TASK predicts that interstitial H near the interface of amorphous SiO2 on amorphous InGaZnO4 (1.9 Å into the amorphous InGaZnO4 from interface 2, bonded to 1 O at charge +1, bonded to 1 O at charge -1) (remark: one site in one model; one charge is only metastable; the glass itself may hold the carrier; the H stays a proton, with its electrons on the stack's own atoms; the same calculation in HSE06 missed its lab check) has a (+1/0) charge transition level above the VBM of amorphous InGaZnO4 of 3.43 eV. r²SCAN predicts that Sn on Ga's site with added H near the interface of amorphous Al2O3 on amorphous InGaZnO4 (0.6 Å into the amorphous InGaZnO4 from interface 1) (remark: one site in one model; a metastable level in HSE06; the glass itself may hold the carrier; includes a wider rearrangement of the stack; the same calculation in HSE06 missed its lab check) has a (+1/0) charge transition level above the VBM of amorphous InGaZnO4 of 0.73 eV.